Calculated properties

Formula & Functional & Result \\
\hline
OV⁰ in 3C-SiC with side C+C+C at (+2, +2, −2)% strain & PBE & 0–0 transition energy 1.010 eV; Huang-Rhys factor S 0.695; permanent dipole moment change Δμ$_{z}$ -2.00 D \\
C-doped hBN (dopants on B sites (-1,0), (0,0) and N sites (-1,-1), (1,1)) at a lattice strain of (+2, 0)% & HSE06 & 0–0 transition energy 1.962 eV; Huang-Rhys factor S 3.41; Stark dipole Δμ 15.0 D; triplet-state energy 1.35 eV \\